DFT results

La2VN3 (Immm, No. 71)
functional: r2SCAN
modulus of elasticity in shear: 85 GPa
Young modulus: 216 GPa

Ca2Zr4MnZnAs7 (R3m, No. 160)
functional: r2SCAN
modulus of elasticity in shear: 54 GPa
Young modulus: 133 GPa

MgCo2P2 (I4/mmm)
functional: r2SCAN+rVV10
modulus of elasticity in shear: 79 GPa
Young modulus: 202 GPa

CoPSe (Pmn2_1, No. 31)
functional: r2SCAN
modulus of elasticity in shear: 111 GPa
Young modulus: 265 GPa

NiP2O6 (C2/c, No. 15)
functional: r2SCAN
modulus of elasticity in shear: 62 GPa
Young modulus: 154 GPa

Cr2BC (Cmcm)
functional: r2SCAN
modulus of elasticity in shear: 193 GPa
Young modulus: 468 GPa

Tl2O (P-3m1, No. 164)
functional: r2SCAN+rVV10
modulus of elasticity in shear: 13 GPa
Young modulus: 33 GPa

CuMn3O4 (C2/m, No. 12)
functional: r2SCAN+U
modulus of elasticity in shear: 28 GPa
Young modulus: 77 GPa

MnBr2 (P-3m1, No. 164)
functional: r2SCAN+U+rVV10
modulus of elasticity in shear: 15 GPa
Young modulus: 38 GPa

Ni9Sn (P4/mmm, No. 123)
functional: r2SCAN
modulus of elasticity in shear: 86 GPa
Young modulus: 226 GPa

ilmenite-type NaNbO3
functional: PBEsol
modulus of elasticity in shear: 40 GPa
Young modulus: 103 GPa

NaFe4Sb12 (P2/m, No. 10)
functional: r2SCAN
modulus of elasticity in shear: 17 GPa
Young modulus: 46 GPa

Nb6Mn6BeGeSi2As2 (P3, No. 143)
functional: r2SCAN
modulus of elasticity in shear: 98 GPa
Young modulus: 244 GPa

InSn2Te (P-3m1, No. 164)
functional: r2SCAN+rVV10
modulus of elasticity in shear: 16 GPa
Young modulus: 42 GPa

CoGa2 (Fm-3m)
functional: LDA
modulus of elasticity in shear: 46 GPa
Young modulus: 125 GPa

LiZrNTe (P3m1, No. 156)
functional: r2SCAN+rVV10
modulus of elasticity in shear: 41 GPa
Young modulus: 106 GPa

CaCd7Al4As4S8 (R3m)
functional: r2SCAN+rVV10
modulus of elasticity in shear: 17 GPa
Young modulus: 48 GPa

NiFeGaO4 (Imma)
functional: r2SCAN+U
modulus of elasticity in shear: 80 GPa
Young modulus: 213 GPa

InPaO4 (Pbcn, No. 60)
functional: r2SCAN
modulus of elasticity in shear: 60 GPa
Young modulus: 161 GPa

NiMo6Te8 (P-1, No. 2)
functional: r2SCAN
modulus of elasticity in shear: 24 GPa
Young modulus: 62 GPa

SmMgAu4Al5 (I-4m2, No. 119)
functional: PBEsol
modulus of elasticity in shear: 35 GPa
Young modulus: 95 GPa

Ge2ON2 (P-1, No. 2)
functional: r2SCAN
modulus of elasticity in shear: 137 GPa
Young modulus: 333 GPa

Sr2AuSb (Fm-3m, No. 225)
functional: r2SCAN+rVV10
modulus of elasticity in shear: 26 GPa
Young modulus: 64 GPa

Zn2SiO4-II
functional: PBEsol
modulus of elasticity in shear: 45 GPa
Young modulus: 122 GPa

Zr4W2Re7 (R-3m, No. 166)
functional: r2SCAN
modulus of elasticity in shear: 91 GPa
Young modulus: 245 GPa

Mg3GaN3 (C2/m, No. 12)
functional: r2SCAN
modulus of elasticity in shear: 81 GPa
Young modulus: 201 GPa

CaAgBi (F-43m)
functional: r2SCAN+rVV10
modulus of elasticity in shear: 26 GPa
Young modulus: 68 GPa

Fe5Sn (P-3m1, No. 164)
functional: r2SCAN
modulus of elasticity in shear: 56 GPa
Young modulus: 149 GPa

MnFe (R-3m, No. 166)
functional: r2SCAN
modulus of elasticity in shear: 59 GPa
Young modulus: 152 GPa

Y2Rh5AlB2 (P4/mbm, No. 127)
functional: r2SCAN
modulus of elasticity in shear: 91 GPa
Young modulus: 235 GPa

LiMn2Ga (Fm-3m, No. 225)
functional: r2SCAN
modulus of elasticity in shear: 55 GPa
Young modulus: 130 GPa

Fe5GeSi4 (R-3m, No. 166)
functional: r2SCAN
modulus of elasticity in shear: 115 GPa
Young modulus: 300 GPa